DFT-PBEsol run on ZrTa4C5 (No. 87), V_C^{0} center (next to 4 Ta and 2 Zr), 30 atoms/cell finished: average displacement of first-nearest-neighbor atoms away from the defect site = 0.074 Å, largest displacement of a host atom = 0.123 Å